DFT results

crystal, symmetry, case, functional, remark, result
amorphous SiO2 with 4.1 OH per nm², -, "reaction O-H* + Hf(NMe2)4 → O-Hf(NMe2)3* + HNMe2 (Hf(NMe2)4 = tetrakis(dimethylamido)hafnium) at a full inhibitor layer of 1,3-diisopropylimidazol-2-ylidene (bound by IiPr + H* → C9H17N2*; 0.7 per nm²), 1.45 nm² cell", optB88-vdW//r2SCAN+rVV10, "not checked against measurements; from a constrained structure, not a true saddle; one patch of a glass that a learned potential made; the slab has a lower form", apparent activation energy relative to the separated reactants -1.35 eV; transition-state energy relative to the adsorbed state 0.26 eV
pristine (0001) facet of Ru, -, "ordered monolayer of the phosphonic acid C6H7O3P (R-PO(OH)2 → RPO3* + H2, R = phenyl)", r2SCAN+rVV10 on rev-vdW-DF2 geometries, this kind of calculation missed its lab check, "packing density with the lowest energy per molecule among 3.17, 3.97 and 4.54 3.97 molecules/nm²"
single HF molecule on freestanding graphene with a pore formed by removing one six-carbon ring and substituting O for the 6 edge atoms, -, -, RPBE-D3(0) on r2SCAN+rVV10 geometries, r2SCAN+rVV10 missed its lab check on the few such cases measured, physical adsorption energy (negative = energetically favorable) -0.252 eV
Mo, Im-3m, "hop of a single Si impurity into an adjacent Mo vacancy, d = 2.73 Å, Δ(x, y, z) = (0.5, 0.5, 0.5) in fractional coordinates", DFT (r2SCAN), not checked against measurements, saddle-point energy relative to the initial state 0.52 eV
reduced-density amorphous InGaZnO4 (ρ = 5.53 g cm⁻³), -, "O atom (bonded to 1 In, 1 Ga and 1 Zn; to 1 In, 1 Ga and 2 Zn without the defect; 2.65 Å from the defect) at interstitial H (charge +1; as a hydroxyl; nearest metals Zn at 2.5 Å, In at 2.6 Å, Zn at 2.6 Å, Ga at 2.7 Å and Zn at 2.9 Å)", HSE06 on r2SCAN geometries, such values missed their lab check; a learned potential made the glass; the structure isn't a minimum in HSE06; includes a lasting rearrangement of the glass, C_Q (e²qQ/h) of ¹⁷O 5.62 MHz
gas-phase dissociative ionization e⁻ + Ru(PhEt)(C4H6) → Ru(C4H6) + PhEt⁺ + 2 e⁻, -, "PhEt: ethylbenzene, ligand: butadiene", PBE0-D3(BJ)//ωB97X-D3(BJ), not checked against measurements, thermochemical reaction threshold ΔE(0 K) 11.59 eV
Pca21-phase ZrO2 doped with 12.5% Al and 6.25% Ge (cation-site basis) and containing 3.12% compensating O vacancies (O-site basis), -, "no applied stress, random alloy modelled by one Zr26Al4Ge2O62 SQS, single-domain, axis convention: 1 the longest axis, 3 parallel to P on the fluorite-referenced branch", r2SCAN+rVV10, not checked against measurements; the polar phase is strongly distorted, piezoelectric coefficient e33 -1.53 C m⁻²; piezoelectric coefficient e31 -1.45 C m⁻²; piezoelectric coefficient e32 -1.40 C m⁻²; piezoelectric coefficient e15 0.19 C m⁻²; piezoelectric coefficient e24 0.77 C m⁻²
"clean strained Si(001)-(2×1), ε∥ = −3.0%", -, "reaction Ga (second layer) + Si (top layer) → Ga (top layer) + Si (second layer) (direct exchange between the top two layers; the two bonded atoms swap places directly, with no adatom or vacancy to help), in-plane supercell area 2.22 nm²", r2SCAN+rVV10, not checked against measurements, reaction energy (ΔE_rxn) -0.56 eV; reaction energy into the product at the optimal site identified -0.68 eV
Ti at the Σ7 (321)[-111] symmetric tilt grain boundary in fcc Cu, -, one solute atom per 0.96 nm², RPBE, only its sign in r2SCAN was checked against measurements, "change in ideal work of separation per segregant atom, Rice-Wang thermodynamic model, segregant at its most favourable site on either fracture surface (negative if embrittling) 0.15 eV"
AlMe2Cl adsorbed on amorphous HfO2 with 6.7 F per nm², -, "coverage 0.84 per nm², intact", ωB97M-V//r2SCAN+rVV10, "not checked against measurements; one small patch, and a learned potential made the glass; the surface is metastable, as it has a lower form", energy of adsorption from one-half of an isolated [(CH3)2AlCl]2 molecule -1.40 eV
the gas-phase dissociative electron attachment e⁻ + Ta(CF3)Cl4 → Ta(CF3)Cl3 + Cl⁻, -, -, PBE0-D3(BJ)//ωB97X-D3(BJ), not checked against measurements, thermochemical reaction threshold ΔE(0 K) 0.20 eV
tetragonal BaTiO3, P4mm, "Zn on Ti's site, in the growth that favours it most, with chemical potentials relative to the elements of -2.18 eV for Zn and -8.88 eV for Ti", r2SCAN with HSE06 band edges, the perfect host is probably unstable at 0 K; not checked against measurements, formation energy in the 0 charge state with the Fermi level at the valence band maximum 2.88 eV; formation energy in the -2 charge state with the Fermi level at the valence band maximum 3.28 eV; ΔHf (EF = E_VBM + Eg/2) -0.02 eV
the gas-phase dissociation SnH2Me → SnHMe + H, -, -, CCSD(T)//ωB97X-D3(BJ), not checked against measurements, energy required to break the bond at T = 0 K 1.98 eV
the gas-phase dissociation AsCl2(OtBu) → AsCl(OtBu) + Cl, -, -, ωB97M-V//ωB97X-D3(BJ), not checked against measurements, energy required to break the bond at T = 0 K 3.31 eV
gas-phase reaction MgCp2(NCMe) → MgCp2 + MeCN, -, NCMe: acetonitrile, ωB97M-V//PBE0-D3(BJ), not checked against measurements, bond dissociation enthalpy at 298 K 18.0 kJ/mol; ΔGr at 298 K and 1 bar -13 kJ/mol; ΔGr at 500 K and 1 bar -38 kJ/mol; ΔGr at 700 K and 1 bar -62 kJ/mol
aqueous reaction H3PO4 + Ge(OH)3(NHGe(OH)3) → P(O)(OH)2(OGe(OH)3) + Ge(OH)3(NH2), -, "in pure water, 1 M undissociated molecules, continuum solvation only", r2SCAN-D4/SMD//B3LYP-D4, checked against only a few measurements, free-energy change ΔG from reactants to products at 25 °C -17.9 kJ/mol
the aqueous cleavage of the Si-O bond of Si(OH)2-O in the ring Si(OH)2O(SiH2O) (a cluster model of strained SiO2) by HF with H3O⁺, -, "3 further explicit waters, etchant at 1 mol/L, its parts already together, associative path", ωB97M-V/C-PCM//B3LYP-D4, this method missed its lab check, "ΔG of the reactant complex vs. separated reactants (25 °C) 30.0 kJ/mol; G(TS1) − ΣG(isolated reactants) at 25 °C (Si–F bond formation and 2 H transfers) 38.5 kJ/mol; Gibbs free energy change for forming the intermediate adduct from the separated reactants at 25 °C -7.1 kJ/mol; relative Gibbs energy of the post-reaction complex (25 °C, separated reactants as zero) -101.1 kJ/mol"
free-standing brookite TiO2(010) slab with 6 cation layers, -, "indexing cell: 9.2 × 5.4 × 5.1 Å, adsorbates: none", r2SCAN+rVV10, not checked against measurements, avg. bond length of surface O (CN = 2) 1.83 angstrom; average Bader charge of 2-fold coordinated surface O -1.08 e; avg. bond length of surface O (CN = 3) 1.94 angstrom; average Bader charge of 3-fold coordinated surface O -1.17 e
β-Si3N4(0001) with 6.0 F and 6.0 NH per nm² and adsorbed WF6, -, "adsorbed as the whole molecule, 0.67 per square nanometre", r2SCAN+rVV10, -, "min. nonbonded d(W···F), W in adsorbate, F in surface 3.57 angstrom; largest change in d(W–F) from the free to the adsorbed molecule 0.017 angstrom"
amorphous Ga-Zn oxide (Ga:Zn = 1:5), -, "O atom (bonded to 1 Ga and 2 Zn; 3.43 Å from the defect) at interstitial H (charge -1; as a hydroxyl; nearest metals Zn at 2.2 Å, Ga at 2.3 Å, Zn at 2.5 Å, Zn at 2.6 Å and Zn at 2.7 Å)", DFT (r2SCAN), "such values missed their lab check; a learned potential made the glass; metals trap two of the electrons, and in HSE06 such forms are almost never as stable as charge +1; includes a lasting rearrangement of the glass", C_Q (e²qQ/h) of ¹⁷O 4.07 MHz; EFG asymmetry parameter η 0.69
diamond cubic Si, Fd-3m, "Sb on Si's site next to interstitial C, charge 0, spin 1/2, about Cs symmetry, nucleus: Si with 4 Si at 2.33 to 2.36 Å, 3.71 Å from the atom with the most spin, mean of 2 alike", hybrid DFT (HSE06), the isotropic part lacks core polarization, ²⁹Si Fermi contact term -23.2 MHz; A_dip(²⁹Si) (A∥ = A_iso + 2A_dip) -3.01 MHz
"F-covered monoclinic HfO2(-111), 18.3 F atoms/nm²", -, "reaction Hf(C2H5)2* + 2 F* → Hf vacancy + HfF2(C2H5)2(g) at a top Hf atom (originally bonded to already come out onto the surface, 6.3 Å from its site, and has 6 F), after surface restructuring, in a cell of 1.31 nm²", r2SCAN+rVV10, "not checked against measurements; the surface has many rebuilt forms, and lower ones may exist; the surface is metastable, as it has a lower form", energy change on desorption of the etch product 2.78 eV
"Ge(100)-(2×1):H, one H per surface dimer atom", -, "reaction Ge-H* + SiH3(NiPr2) → Ge-SiH3* + HNiPr2 (ligand exchange on a hydrogen-ended surface), in-plane supercell area 1.28 nm²", ωB97M-V//r2SCAN+rVV10, not checked against measurements, "forward reaction barrier from the adsorbed state 0.70 eV; TS energy vs. separated reactants 0.14 eV; reverse reaction barrier relative to the adsorbed product state 0.56 eV; max(Ej − Ei) over all states i and later states j of the reaction path, including the desorbed state 0.73 eV"
"polar orthorhombic (Pca21) HfO2 with Al on 6.25% of the cation sites, Y on 6.25% of the cation sites and compensating vacancies on 3.12% of the O sites", -, "stress-free, one quasi-random Hf28Al2Y2O62 cell, single domain, axis 1 the long one and 3 along the polarization as counted from fluorite", DFT-PBEsol, "not checked against measurements; the polar phase is strongly distorted; uncertain, as one strain is very soft", piezo coefficient d33 20.7 pm/V; piezo coefficient d31 -136.1 pm/V; piezo coefficient d32 -79.1 pm/V; piezo coefficient d15 401.6 pm/V; piezo coefficient d24 134.2 pm/V